Calculated properties

According to r2SCAN+rVV10, Ir(001)/LiTaO3(11−20) (lithium niobate structure) (remark: this method failed a lab check: a work of adhesion's change between two substrates) has a separation work of 1.63 J m-2, a metal–substrate work of adhesion W_a (not exceeding 2σ_metal) of 1.63 J m-2 and a contact angle θ of 123 °. At the r2SCAN+rVV10 level, Pbcn Mo2C(010) on F-43m AlP(110) (remark: this method failed a lab check: work of separation) shows an ideal work of separation (W_sep) of 2.63 J m-2. According to r2SCAN+rVV10, cubic TmMg(110)/hexagonal AuSn(0001) has an ideal work of separation (W_sep) of 2.69 J m-2. According to r2SCAN+rVV10, P3121 IrGe4(0001) on P-3m1 Hf2N2S(0001) (remark: this method failed a lab check: work of separation) has an ideal work of separation (W_sep) of 1.51 J m-2.